compound  symmetry  functional  remark  top optical phonon [cm⁻¹]
RhAgF6  R-3  SevenNet-0 (machine-learned potential)  doubtful: it relaxed to a cell whose proportions differ from the given one's by over 8%; without LO-TO splitting  546
TaCuF6  P4_2/mcm  DFT (PBEsol)  without LO-TO splitting  654
CdLi2SiS2Se2  C2  PET-MAD-S 1.6 (machine-learned potential)  without LO-TO splitting  503
Al2IrDy  Cmcm  MACE-MPA-0 (machine-learned potential)  not the ground state; without LO-TO splitting  330
Ti5AlC2  P-6m2  PET-OMAD-S (machine-learned potential)  without LO-TO splitting  650
SrGeS3  Pm-3m  vdW-DF2  without LO-TO splitting  199
C16H30Si2  P-1  r²SCAN+D3(BJ)  without LO-TO splitting  3129
PbGe2F6  C2/m  SevenNet-l3i5 (machine-learned potential)  doubtful: it relaxed to a cell whose proportions differ from the given one's by over 8%; without LO-TO splitting  431